Calculated properties

## Mn3BeB16 in #10
r2SCAN results
shear modulus: 234 GPa
Young's modulus: 539 GPa

## Sc2Mo3Mn4Ga3C6 in #189
r2SCAN results
shear modulus: 109 GPa
Young's modulus: 267 GPa

## Ni2Zn2H in Cmce
r2SCAN results
shear modulus: 33.1 GPa
Young's modulus: 92.7 GPa

## K3NaAg4(NO3)4F4 in P1
r2SCAN results
shear modulus: 9 GPa
Young's modulus: 24 GPa